LDA run on Re2STe3 [P-3m1] (remark: doubtful: it includes the strain energy of another functional's geometry) finished: energy of formation = 0.08 eV per atom
rVV10 run on HfMo₄Se₁₀ [P-3m1] finished: lowest optical phonon at the zone centre (negative if imaginary) = 15.37 cm⁻¹
r2SCAN run on Zn₃PI₃ [Pm], uniaxially strained by -1.2% along [100] finished: computed smallest direct gap = 2.517 eV
PBEsol run on Cd₂OS [P3m1], pressure: 2 GPa finished: lowest optical phonon at the zone centre (negative if imaginary) = 35.56 cm⁻¹
LDA run on Mo₃Rh₂Co [P-6m2] finished: volume = 13.5 Å³ per atom
HSE06 run on ordered Mg₀.₂₅Hg₀.₇₅S [P-4m2] finished: computed band gap = 1.17 eV
HISS run on CaPdAu₄ [F-43m] finished: density of states within about 0.2 eV of the Fermi level = 0.175 states/eV per atom
HSE06 run on NaZnAs [P-6m2] finished: computed smallest direct gap = 1.007 eV
HSE06 run on Y₂C₃N₆ [C2/m], biaxial ε_∥ = -3%, (001) plane finished: volume = 12.1 Å³ per atom
PBEsol run on TiCuCoAl [F-43m] finished: elastic constant C44 = 102.1 GPa, Poisson's ratio (Hill average) = 0.324, longitudinal speed of sound in a polycrystal = 6.379 km/s, transverse speed of sound in a polycrystal = 3.252 km/s, elastic Debye temperature = 466.7 K
PBEsol run on Be₂ZnCdTe₄ [Pm] finished: volume = 26.1 Å³ per atom
DD-r2SCANH run on BaSr3Cl4Br4 [I4mm] finished: computed smallest direct gap = 7.052 eV
r2SCAN run on Sc₄PAsBi₂ [P2/m], pressure: 1 GPa finished: lattice constant a = 6.863 Å, lattice constant b = 3.958 Å, lattice constant c = 7.094 Å, density = 6.405 g/cm³, mean distance to the nearest neighbour = 2.768 Å, shortest distance from Sc to its first shell of neighbours = 2.694 Å
PBEsol run on MgZr₃Pt₂AuAl₂ [Amm2] finished: lowest optical phonon at the zone centre (negative if imaginary) = 88.71 cm⁻¹
PBEsol run on ScRhZn4 [F-43m], +2.4% uniaxial strain along [001], other dimensions held (remark: doubtful) finished: mean electronic relative permittivity = 30.24, long-wavelength refractive index (mean over directions) = 5.499
PET-OMat-S (machine-learned potential) run on Fe₆ZnGe [P4/mmm] finished: energy of formation = -0.05 eV per atom